Calculated properties

crystal  case  theory  remark  binding energy offset of the aluminum 2p3/2 photoemission peak from the substrate's own peak [eV]  Al 2p3/2 CLS in the initial-state approximation, relative to the substrate peak [eV]  final-state (screening) contribution to the Al 2p3/2 binding energy shift from the substrate line [eV]
bare amorphous Al2O3  surface Al atom (bonded to 4 O, and to O of the adsorbate; 2.4 Å below the adsorbate-free surface's top heavy atom) beside intact adsorbed H2O, coverage 0.90 per nm²  r2SCAN ΔSCF on r2SCAN+rVV10 geometries  one small patch, and a learned potential made the glass; at best metastable, as a reacted form is lower  0.37  0.21  0.16